DFT results

Si diffusion in bulk Rh
functional: PBEsol
remark: the same calculation in r2SCAN missed its lab check
activation energy including any defect formation: 3.24 eV